DFT results

Within HSE06, GdO4Ta (P2/c) is found to have a calculated minimum direct band gap of 6.08 eV and a calculated E_gap with SO coupling of 5.63 eV.